{"formula": "ordered Sb2Se1.5S1.5", "sg": "No. 11", "case": "(001)-oriented surface", "xc": "r2SCAN+rVV10", "surface energy per unit area [J/m2]": 0.21}